Sc0.75Zr0.25Au3 [Pmmn], random alloy | r²SCAN | mean nearest neighbour distances (Sc–Au) 2.94 Å | mean nearest neighbour distances (Zr–Au) 2.95 Å
Mg0.625Zn0.375SiN2 [Pna21], random alloy | r²SCAN | mean nearest neighbour distances (Mg–N) 2.08 Å | mean nearest neighbour distances (Zn–N) 2.06 Å
Sr1.5Ca1.5SiO [Pnma], chemically disordered alloy | r2SCAN+rVV10 | mean nearest neighbour distances (Sr–O) 2.50 Å | mean nearest neighbour distances (Ca–O) 2.39 Å
Ba2VAsO7 [P-1], chemically disordered alloy | r²SCAN | mean nearest neighbour distances (V–O) 1.72 Å | mean nearest neighbour distances (As–O) 1.70 Å
Hf0.95Sn0.05O2 [P21/c], chemically disordered alloy | r²SCAN | mean nearest neighbour distances (Hf–O) 2.15 Å | mean nearest neighbour distances (Sn–O) 2.15 Å
SrBiSbO6 [P-31m], chemically disordered alloy | r²SCAN | mean nearest neighbour distances (Bi–O) 2.11 Å | mean nearest neighbour distances (Sb–O) 2.00 Å
Ni1.5Mg0.5V2O7 [P21/c], chemically disordered alloy | r2SCAN+U | mean nearest neighbour distances (Ni–O) 2.05 Å | mean nearest neighbour distances (Mg–O) 2.07 Å
Cd0.938V0.062S [P63mc], random alloy | r2SCAN+rVV10 | mean nearest neighbour distances (Cd–S) 2.53 Å | mean nearest neighbour distances (V–S) 2.41 Å
Cd0.125Zn0.875GeP2 [I-42d], random alloy | r²SCAN | mean nearest neighbour distances (Cd–P) 2.51 Å | mean nearest neighbour distances (Zn–P) 2.37 Å
Y0.5La0.5B6 [Pm-3m], chemically disordered alloy | r²SCAN | mean nearest neighbour distances (Y–B) 3.02 Å | mean nearest neighbour distances (La–B) 3.03 Å
Bi1.867Ga0.133Te3 [R-3m], chemically disordered alloy | r2SCAN+rVV10 | mean nearest neighbour distances (Bi–Te) 3.16 Å | mean nearest neighbour distances (Ga–Te) 3.07 Å
Pb0.5Mn0.5Se [Fm-3m], chemically disordered alloy | r2SCAN+rVV10 | mean nearest neighbour distances (Pb–Se) 3.04 Å | mean nearest neighbour distances (Mn–Se) 2.82 Å
ZnO0.929Se0.071 [P63mc], chemically disordered alloy | r²SCAN | mean nearest neighbour distances (Zn–O) 1.98 Å | mean nearest neighbour distances (Zn–Se) 2.34 Å
YLaO3 [Ia-3], chemically disordered alloy | r²SCAN | mean nearest neighbour distances (Y–O) 2.31 Å | mean nearest neighbour distances (La–O) 2.43 Å
La0.125Sc0.875VO4 [I41/amd], chemically disordered alloy | r²SCAN | mean nearest neighbour distances (La–O) 2.45 Å | mean nearest neighbour distances (Sc–O) 2.26 Å
Ni0.75Mg0.25Ta2O6 [P42/mnm], chemically disordered alloy | r2SCAN+U | mean nearest neighbour distances (Ni–O) 2.09 Å | mean nearest neighbour distances (Mg–O) 2.09 Å